First-principles data

* O-Ru(CO)3(tmm·H)* on amorphous SiO2 (4.1 OH nm⁻²) formed by chemisorption of Ru(tmm)(CO)3 at a surface O-H site, reaction Ru(CO)3(tmm·H)* + H2 → RuH(CO)3(tmm·H)* + H* (with that H on an atom that held the fragment), lateral cell area 1.45 nm², under 10 Pa of gas: transition-state theory on rev-vdW-DF2//r²SCAN+rVV10 (remark: not checked against measurements; a by-product's leaving isn't counted; a product has no bond to the surface, and might desorb; one patch of a glass that a learned potential made; other bonds change too; the product can fall back, so it assumes a further step that takes 1 s; the slab has a lower form; with estimated vibrations) common logarithm of the net per-site reaction rate in s⁻¹ at 150 °C, competition from other reactions ignored -12.2, common logarithm of the net per-site reaction rate in s⁻¹ at 250 °C, competition from other reactions ignored -9.3, common logarithm of the net per-site reaction rate in s⁻¹ at 350 °C, competition from other reactions ignored -8.5, common logarithm of the net per-site reaction rate in s⁻¹ at 450 °C, competition from other reactions ignored -8.9